| formula | symmetry | method | remark | result |
|---|---|---|---|---|
| PdNiAuIn | Pmmm | GGA-PBEsol | - | K_0 168 GPa |
| Mo2CP | P63/mmc | MACE-MPA-0 (machine-learned potential) | without LO-TO splitting | ω_max(Γ) 441 1/cm |